- Ba<sub>5</sub>Sb<sub>3</sub>O (I4/mcm, no. 140): r2SCAN+rVV10 theoretical density 5.35 g cm⁻³, energy relative to competing phases 15 meV/atom, cohesive energy of the solid 4.15 eV/atom